formula	symmetry	functional	DOS at E$_{F}$ with SOC [per eV per atom]
Ag4SbS5	I4/m	r²SCAN	0.46
Na3Pu2TaN6	C2/m	r²SCAN	0.14
Ca$_{3}$Pd$_{3}$TlPb$_{2}$	Amm2	r²SCAN	0.41
CrPo$_{2}$	Pnnm	r²SCAN+rVV10	0.56